First-principles data

Compound; Symmetry; System; Functional; Result
Cu2Co3RuTi6; P4mm; Fe at the Ru position, 1 in every 4 substituted; PBEsol; "density of states within about 0.4 eV of the Fermi level 1.077 states/eV per atom; spin polarisation near the Fermi level 0.71 %; largest spin moment on one atom 0.332 μB"
Zn2Pt2La; P4/mmm; neutral Pt-site vacancy, simulation box of 30 atoms; PBEsol; density of states within about 0.4 eV of the Fermi level 0.499 states/eV per atom
ZnRh4Hf5; P4/mmm; Zr at the Hf position (site 1 of 3), 1 in every 20 substituted; r²SCAN+D3(BJ)+SOC; density of states within about 0.4 eV of the Fermi level 0.707 states/eV per atom
RuMoHf2; P4/mmm; Ni at the Ru position, 1 in every 8 substituted; r²SCAN+rVV10; density of states within about 0.4 eV of the Fermi level 0.828 states/eV per atom
AlPt3; I4/mcm; Sb at the Al position, 1 in every 8 substituted; LDA; density of states within about 0.4 eV of the Fermi level 0.486 states/eV per atom
InZn3Hf2; Fmmm; neutral Zn-site vacancy (next to 6 Hf, 3 In and 2 Zn), simulation box of 36 atoms; r²SCAN+rVV10+SOC; density of states within about 0.4 eV of the Fermi level 0.485 states/eV per atom
Sn8Au4PdNi; C2/m; -; SG4; density of states within about 0.4 eV of the Fermi level 0.426 states/eV per atom
IrCo6Ni; P-6m2; neutral O interstitial, 24-atom cell; r2SCAN; "density of states within about 0.4 eV of the Fermi level 0.734 states/eV per atom; spin polarisation near the Fermi level -53.54 %; net spin moment of the cell 37.2 μB; largest spin moment on one atom 1.972 μB"
Sc2IrCu; Fm-3m; W substituting for Sc, 1 in 16; LDA; density of states within about 0.4 eV of the Fermi level 0.656 states/eV per atom
NbPtGe; P-6m2; -; rev-vdW-DF2; density of states within about 0.4 eV of the Fermi level 0.691 states/eV per atom
Zn3Pd5Sr4; P-6m2; In at the Zn position (site 2 of 2), 1 in every 9 substituted; PBEsol; density of states within about 0.4 eV of the Fermi level 0.402 states/eV per atom
NbTiGe; P4/nmm; Sc at the Ti position, 1 in every 8 substituted; r²SCAN+rVV10; density of states within about 0.4 eV of the Fermi level 0.660 states/eV per atom
AlCuPdRh; F-43m; neutral Pd on the Cu site, simulation box of 32 atoms; r2SCAN; density of states within about 0.4 eV of the Fermi level 0.432 states/eV per atom
FeReP; Pnma; -; TM; density of states within about 0.4 eV of the Fermi level 0.510 states/eV per atom
TiNbAl2; I-4m2; Sn substituting for Al (site 1 of 2), 1 in 18; LDA; density of states within about 0.4 eV of the Fermi level 0.685 states/eV per atom
Al4La; Immm; Hf at the La position, 1 in every 5 substituted; optB86b-vdW; density of states within about 0.4 eV of the Fermi level 0.508 states/eV per atom
GaNiIr2; Fm-3m; Ru at the Ir position, 1 in every 16 substituted; PBEsol; "density of states within about 0.4 eV of the Fermi level 1.022 states/eV per atom; spin polarisation near the Fermi level -13.78 %; net spin moment of the cell 10.84 μB; largest spin moment on one atom 0.706 μB"
Mo8TaTi3; Immm; Fe at the Mo position (next to 4 Mo, 1 Ta and 3 Ti), 1 in every 24 substituted; r2SCAN; density of states within about 0.4 eV of the Fermi level 0.676 states/eV per atom
Sc2RhPd; P4/mmm; -; HSE03; density of states within about 0.4 eV of the Fermi level 0.482 states/eV per atom
In3Rh2La3; P31m; -; r²SCAN+D3(BJ)-ATM+SOC; density of states within about 0.4 eV of the Fermi level 0.712 states/eV per atom
Ga2Ag7Au2; C2/m; -; HISS; density of states within about 0.4 eV of the Fermi level 0.219 states/eV per atom
Ag2Au3; I4/mmm; neutral interstitial Ag, simulation box of 25 atoms; LDA; density of states within about 0.4 eV of the Fermi level 0.255 states/eV per atom
AuPd4La2Sb3; C222; Pt at the Pd position (site 2 of 3), 1 in every 12 substituted; r2SCAN; density of states within about 0.4 eV of the Fermi level 0.416 states/eV per atom
RhMgSb; F-43m; Sn at the Mg position, 1 in every 8 substituted; HSE06; density of states within about 0.4 eV of the Fermi level 0.455 states/eV per atom